First-principles data

4H-silicon carbide, Zn substituting for Si, 4H polytype, charge +1, spin 3/2, on the hexagonal site of Si, about C3v symmetry, nucleus: Zn with 4 C at 2.06 to 2.08 Å, part of the defect, 2.06 Å from the atom with the most spin
functional: HSE06
remark: the isotropic part lacks core polarization
isotropic ⁶⁷Zn hyperfine coupling a: -49.2 MHz
axial ⁶⁷Zn hyperfine coupling b (A∥ = a + 2b): 0.01 MHz

gas-phase dissociative ionization e⁻ + GaMe2I → GaMe2 + I⁺ + 2 e⁻
functional: ωB97M-V//ωB97X-D3(BJ)
remark: not checked against measurements
thermochemical threshold energy at 0 K: 13.68 eV

cobalt disilicide (CoSi2) (Fm-3m, No. 225), isolated 3.07 nm thick (111) slab, 30 atomic layers, Si termination top and bottom, bulk-truncated d12(Si–Co) = 0.77 Å, ordered O adatoms (8.2 nm⁻²) on the top face only
functional: PBEsol on rescaled r2SCAN geometries
remark: not checked against measurements
adsorption energy per O atom (against ½ O2, negative if bound, without zero-point energy): -2.54 eV

alpha-quartz silica, defect pair of B substituting for Si and C substituting for O, charge state 0, total spin 1/2, approximate point group C1
functional: PBEsol on HSE06 geometries
net spin on all the B atoms: 0.01 electrons
net spin on all the C atoms: 0.69 electrons
net spin on all the O atoms: 0.24 electrons
net spin on all the Si atoms: 0.06 electrons

rutile titanium dioxide, Fe substituting for Ti, charge -2, spin 2, about D2h symmetry, nucleus: Fe with 6 O at 2.04 to 2.10 Å, part of the defect and with the most spin
functional: PBEsol on HSE06 geometries
remark: transition-metal guests' couplings missed their lab check; the orbital term is left out, and may be large
isotropic ⁵⁷Fe hyperfine coupling a: -18.6 MHz
axial ⁵⁷Fe hyperfine coupling b (A∥ = a + 2b): 4.04 MHz

silicon (Si), defect pair of B on a lattice site and S on a lattice site, charge 0, spin 1/2, about C3v symmetry, nucleus: Si with 4 Si at 2.36 Å, 9.33 Å from the atom with the most spin, mean of 3 alike
functional: DD-PBE0 on HSE06 geometries
remark: probably depends on the cell's size; rough, as it's sensitive to the k-mesh; the isotropic part lacks core polarization
isotropic ²⁹Si hyperfine coupling a: -18.4 MHz
axial ²⁹Si hyperfine coupling b (A∥ = a + 2b): -0.13 MHz

3C-SiC (F-43m) with Ga on 3.7% of the C sites (1.8×10²¹ cm⁻³), periodic array of neutral dopants, at the undoped r2SCAN lattice, no spin-orbit coupling
functional: HSE06 on r2SCAN geometries
remark: not checked against measurements; the valence band edge is ill-defined
computed mean energy of the majority-spin Ga p level in the gap (above the valence band edge): 1.19 eV
computed bottom of the majority-spin Ga p level in the gap (above the valence band edge): 1.00 eV
computed top of the majority-spin Ga p level in the gap (above the valence band edge): 1.46 eV
filling of the majority-spin Ga p level in the gap: 100 %
share on Ga of the majority-spin Ga p level in the gap: 30 %

gas-phase dissociation Rh(EtCp)(cod) → Rh(EtCp) + cod, cod: 1,5-cyclooctadiene
functional: ωB97M-V//ωB97X-D3(BJ)
remark: not checked against measurements
bond dissociation energy at 0 K: 3.47 eV